Calculated properties

tetragonal InCaN (space group P4/nmm), neutral Ca vacancy (V(Ca)), 24-atom cell, from the pure elements
functional: r2SCAN+D3(BJ)
ΔEf: 5.67 eV

orthorhombic ordered Hf1.5Ti1.5Al (space group Pmmm), Sn on the Al site (Sn(Al)), 1 in 8
functional: PET-MAD-S 1.6 (machine-learned potential)
substitution energy E_sub: -0.20 eV

CoCu2 (space group I4/mmm), (001) surface, 22.0 Å film
functional: r2SCAN meta-GGA
total magnetic moment per atom: 0.57 μB per atom

hexagonal Sn2Zn3Ni2 (space group P63/mmc), neutral Ni vacancy (V(Ni)) (8-fold site), 42-atom cell
functional: r2SCAN meta-GGA
density of electronic states g(E) within roughly 0.4 eV on either side of the Fermi level: 0.288 states/eV per atom